Computed values

DFT-PBEsol gives PtPd2Ga [Fmmm] a transverse acoustic velocity vT in polycrystalline form of 1.935 km/s and a θD from elastic constants of 266.5 K. Stillinger-Weber (force field) predicts that CdZn3Te3S [Amm2] has a transverse acoustic velocity vT in polycrystalline form of 2.129 km/s and a θD from elastic constants of 235.3 K. DFT-PBEsol predicts that CaMgTe2 [P4/mmm] has a transverse acoustic velocity vT in polycrystalline form of 2.428 km/s and a θD from elastic constants of 261.8 K. DFT-PBEsol gives AgSbO2 [Pnma] a transverse acoustic velocity vT in polycrystalline form of 1.276 km/s and a θD from elastic constants of 166.7 K. PET-MAD-S 1.6 (machine-learned potential) gives Na2YBiTe2Se2 [P2/m] a transverse acoustic velocity vT in polycrystalline form of 1.974 km/s and a θD from elastic constants of 210.5 K. DFT-r2SCAN gives Hf2SiGeO8 [I-4m2] a transverse acoustic velocity vT in polycrystalline form of 3.822 km/s and a θD from elastic constants of 569.8 K. DFT-PBEsol gives Cd3ZnTe4 [Pmm2] a transverse acoustic velocity vT in polycrystalline form of 1.656 km/s and a θD from elastic constants of 173.4 K. MACE-MPA-0 (machine-learned potential) predicts that Ta6NiPt [Pm-3] has a transverse acoustic velocity vT in polycrystalline form of 2.397 km/s and a θD from elastic constants of 312.9 K.